{"compound": "NpB12 (neptunium dodecaboride)", "space_group": "Fm-3m", "method": "HSE06", "volume [Å³/atom]": 7.9}
{"compound": "Ba3Sr3Cr5O15", "space_group": "P1", "method": "PBE+U", "magnetic moment [μB/atom]": 0.46}
{"compound": "Co2Cu4Al5In3", "space_group": "C2", "method": "PET-OMat-S (machine-learned potential)", "formation energy [eV/atom]": -0.14}
{"compound": "SnHg3S4", "space_group": "Fmm2", "method": "GGA-PBEsol", "lattice constant a [Å]": 8.515, "lattice constant b [Å]": 8.515, "lattice constant c [Å]": 12.00, "density [g/cm³]": 6.481, "mean distance to the nearest neighbour [Å]": 2.582}
{"compound": "zinc metagermanate ilmenite", "system": "+1.5% shear strain between [1-100] and [0001]", "method": "PET-OMAD-S+D3(BJ) (machine-learned potential)", "energy relative to the unstrained cell [meV/atom]": 0.197, "shear stress [GPa]": 0.439}
{"compound": "LuNbO4", "space_group": "I41/amd", "method": "GGA-PBEsol", "formation energy [eV/atom]": -3.12}
{"compound": "Y4PtGa3", "space_group": "Imm2", "method": "r²SCAN", "volume [Å³/atom]": 23.4}
{"compound": "CoNi2", "space_group": "P-3m1", "method": "EAM (force field)", "volume [Å³/atom]": 11.0}